DFT results

near-interfacial V_O defect containing 2 added H atoms, a-HfO₂ on a-SiO₂, 2.7 Å deep in a-HfO₂, measured from interface 1 | r2SCAN (remark: one site in one model; this method missed its lab check) | length of the O-H bond, charge +2: 0.976 angstrom | harmonic O-H bond-stretching frequency, q = +2: 3548 cm^-1 | anharmonic O-H stretch wavenumber, charge state +2: 3330 cm^-1 | harmonic O–²H stretching frequency, charge state +2: 2583 cm^-1 | anharmonic O-D stretch wavenumber at charge state +2: 2467 cm^-1